1. Cd6YLa [P4/nmm, No. 129], 2/2 superlattice: PET-OMAD-S (machine-learned potential) shear modulus (VRH average) 14.20 GPa, E_Hill 39.26 GPa, νH 0.382, aggregate compressional wave velocity VP 3.043 km s⁻¹, vt (polycrystal) 1.329 km s⁻¹, Debye temperature (elastic) 156.4 K
2. BaSrCa2Ag2 [Amm2], 1 + 1 superlattice: MACE-MPA-0 (machine-learned potential) shear modulus (VRH average) 10.64 GPa, E_Hill 27.13 GPa, maximum phonon frequency at Γ (simulation cell) 157.9 cm-1, νH 0.275, aggregate compressional wave velocity VP 2.941 km s⁻¹, vt (polycrystal) 1.639 km s⁻¹
3. TaNbMn2Fe2 [Imm2], 1 + 1 superlattice: PET-OMat-S (machine-learned potential) shear modulus (VRH average) 70.87 GPa, E_Hill 188.3 GPa, maximum phonon frequency at Γ (simulation cell) 324.1 cm-1, νH 0.329, aggregate compressional wave velocity VP 5.131 km s⁻¹, vt (polycrystal) 2.593 km s⁻¹
4. SnPtBaGe2 [I4mm, No. 107]: PET-MAD-S 1.6 (machine-learned potential) shear modulus (VRH average) 34.58 GPa, E_Hill 89.60 GPa, elastic tensor component C11 119.6 GPa, elastic tensor component C12 56.35 GPa, elastic tensor component C13 47.84 GPa, elastic tensor component C33 114.5 GPa
5. Ir4Ta2ScYSb4 [P2_1, No. 4], 2/2 superlattice: PET-MAD-S 1.6 (machine-learned potential) shear modulus (VRH average) 59.48 GPa, E_Hill 155.2 GPa, νH 0.305, aggregate compressional wave velocity VP 4.287 km s⁻¹, vt (polycrystal) 2.271 km s⁻¹, Debye temperature (elastic) 273.8 K
6. ordered Ba3Sn0.5Ge0.5O [Pmma, No. 51], 2/2 superlattice: SevenNet-l3i5 (machine-learned potential) shear modulus (VRH average) 15.84 GPa, E_Hill 41.66 GPa, νH 0.315, aggregate compressional wave velocity VP 3.344 km s⁻¹, vt (polycrystal) 1.737 km s⁻¹, Debye temperature (elastic) 180.2 K
7. AlScCu2O4 [R-3m, No. 166], 1/1 superlattice: BLYP shear modulus (VRH average) 52.17 GPa, E_Hill 138.2 GPa, elastic tensor component C11 192.1 GPa, elastic tensor component C12 66.10 GPa, elastic tensor component C13 82.80 GPa, elastic tensor component C33 410.1 GPa
8. In3OsHf2 [P6_3/mmc, No. 194]: PET-OMAD-S (machine-learned potential) shear modulus (VRH average) 59.25 GPa, E_Hill 155.5 GPa, elastic tensor component C11 196.9 GPa, elastic tensor component C12 117.3 GPa, elastic tensor component C13 94.07 GPa, elastic tensor component C33 237.4 GPa
9. FeAlAgCuS4 [I-4, No. 82], 1/1 superlattice: SevenNet-l3i5 (machine-learned potential) (remark: not the ground state) shear modulus (VRH average) 18.50 GPa, E_Hill 50.62 GPa, elastic tensor component C11 80.80 GPa, elastic tensor component C12 58.51 GPa, elastic tensor component C13 55.03 GPa, elastic tensor component C33 79.16 GPa
10. Ni3Co3Ru2Ta2Ti2 [R3m, No. 160], 1/1 superlattice: MACE-MPA-0 (machine-learned potential) shear modulus (VRH average) 75.34 GPa, E_Hill 202.3 GPa, elastic tensor component C11 324.7 GPa, elastic tensor component C12 164.6 GPa, elastic tensor component C13 158.6 GPa, elastic tensor component C33 316.6 GPa
11. SnZnHf4 [P4/mmm, No. 123], 1/1 superlattice: MACE-MPA-0 (machine-learned potential) shear modulus (VRH average) 27.87 GPa, E_Hill 75.82 GPa, νH 0.360, aggregate compressional wave velocity VP 3.275 km s⁻¹, vt (polycrystal) 1.532 km s⁻¹, Debye temperature (elastic) 186.3 K
12. ordered CdSe0.5S0.5 [P3m1, No. 156], 2/2 superlattice: Stillinger-Weber (force field) shear modulus (VRH average) 35.93 GPa, E_Hill 89.12 GPa, νH 0.240, aggregate compressional wave velocity VP 4.447 km s⁻¹, vt (polycrystal) 2.600 km s⁻¹, Debye temperature (elastic) 288.9 K